DFT results

PBEsol on HSE06 geometries gives a substitutional Al impurity at the Zr site complexed with a substitutional Hf impurity at the Zr site in baddeleyite (ZrO2) (charge 0, spin 1/2, about C1 symmetry, nucleus: Zr with 7 O at 2.03 to 2.33 Å, 2.33 Å from the atom with the most spin) (remark: a lower, rearranged state exists; the isotropic part lacks core polarization) a Zr-91 spin-dipolar hyperfine constant A_dip (A∥ = A_iso + 2A_dip) of 0.45 MHz.